DFT results

crystal & case & theory & remark & core-level Ti 2p3/2 binding energy (from the Fermi level, calibrated to one measured line) [eV] \\
\hline
bare TiN(100) & surface Ti atom (bonded to 5 N, and to C of the adsorbate; 0.1 Å below the adsorbate-free surface's top heavy atom) beside intact adsorbed AlEt3, coverage 0.86 per nm² & PBEsol ΔSCF on r²SCAN+rVV10 geometries & its lab check passed, but had no case like this; its calibration, in a metal, may not carry over & 454.78 \\
bare (001) surface of C54-TiSi₂ & surface Ti atom (bonded to 8 Si, and to N of the adsorbate; level with the adsorbate-free surface's top heavy atom) beside intact adsorbed NF3, adsorbate coverage of 0.64 per nm² & r²SCAN ΔSCF on r²SCAN+rVV10 geometries & its lab check passed, but had no case like this; the thin slab distorts; the surface is metastable, as it has a lower form; its calibration, in a metal, may not carry over; at best metastable, as a reacted form is lower & 453.75 \\